{"formula": "CaNiRhP₂", "sg": "I4/mmm, #139", "xc": "DFT (r2SCAN)", "energy of formation [eV/atom]": -0.96}
{"formula": "Ba2Zn3", "sg": "Fdd2", "xc": "DFT (r2SCAN)", "energy of formation [eV/atom]": -0.14}
{"formula": "MnTcI₂Cl₄", "sg": "C2, #5", "xc": "r2SCAN+U", "energy of formation [eV/atom]": -0.99}
{"formula": "CdPoO₃", "sg": "Pnma, #62", "xc": "r2SCAN+rVV10", "energy of formation [eV/atom]": -1.23}